DFT results

## HfO$_2$(001) (monoclinic, clean surface), Mo atom (in F4Mo; bonded to 4 F, and to 2 O of the surface) of reacted MoF6 (split into F4Mo (on Hf and O) and 2 × F (on Hf)), coverage = 0.95/nm2
r²SCAN+rVV10 results
remark: the surface is metastable, as it has a lower form; other products may be lower
shortest Mo–F bond length: 1.80 Å
maximum bond distance r$_{max}$(Mo–F): 2.17 Å
molybdenum–oxygen bond distance to the surface: 1.77 Å
height h above the top non-H atom of the adsorbate-free slab: 1.2 Å